Within RPBE//rev-vdW-DF2, the SiCl2I2–TiSi2(131) adsorption system (Strukturbericht C54 substrate, Si/Ti termination, Miller indices in the a < b < c setting) (remark: the same calculation in rev-vdW-DF2 missed its lab check on binding energies; an adsorbate has partly split; some starts fell apart, so it may be short-lived) is found to have a ΔG_ads (harmonic approximation, 200 °C, 10 Pa) of 0.30 eV, a ΔG_ads (harmonic approximation, 300 °C, 10 Pa) of 0.56 eV and a ΔG_ads (harmonic approximation, 400 °C, 10 Pa) of 0.82 eV.